Calculated properties

Formula & Symmetry & Case & Theory & Remark & Result \\
\hline
rhombohedral FrCrF₆ & R3̄m & ferromagnetic (0001) planes stacked antiferromagnetically & HSE & - & largest atomic spin magnetic moment 1.038 μ_B \\
tetragonal Mn₂Ti₂CSi₂ & I4/mmm & - & r²SCAN & doubtful: the run may have ended in a false, metastable or unconverged electronic or spin state & VRH shear modulus G 44.62 GPa; E_VRH 121.7 GPa; elastic stiffness constant C11 224.4 GPa; elastic stiffness constant C12 218.5 GPa \\
cubic Hf₅SnN₈ & F4̄3m & - & HSE & - & bulk modulus B 223 GPa \\
NbTaCu2Al4 & C2 & - & r²SCAN & - & density of electronic states g(E) within roughly 0.4 eV on either side of the Fermi level 0.654 states/eV per atom \\
NaSrCoH6 & F-43m & - & GGA-PBEsol & - & Poisson's ratio (Voigt–Reuss–Hill average) 0.241; polycrystalline longitudinal sound velocity 4.958 km/s; transverse elastic wave velocity in the polycrystal 2.897 km/s; Debye temperature from elastic constants 439.4 K \\
trigonal Rh₄NiCu₅ & P3m1 & ε_biax = -1% in the (0001) plane & HSE & - & net spin moment 0.21 μB per atom \\
rhombohedral Cu₃NbS₃Se & R3m & - & GGA-PBEsol & - & atomic volume 20.4 Å³/atom \\
trigonal RbAgSiBr₆ & P312 & - & PBEsol+D3(BJ) & - & E_form -1.02 eV per atom \\
trigonal CeAg₃Bi₂ & P3̄m1 & - & LDA & - & density of electronic states g(E) within roughly 0.2 eV on either side of the Fermi level 2.305 states/eV per atom; near-E_F spin polarization 92.20 %; largest atomic spin magnetic moment 0.825 μ_B \\
C10H14FeN4O12 & P-1 & at 2 GPa & TASK & - & largest atomic spin magnetic moment 3.885 μ_B \\
orthorhombic Mn₂IrCo₂PdAl₂ & Imma & - & SCAN+rVV10 & doubtful: it includes the strain energy of another functional's geometry & E_form -0.63 eV per atom \\
Ti3InN & Pm-3m & -1.6% uniaxial strain along [001] & WC & - & atomic volume 14.3 Å³/atom \\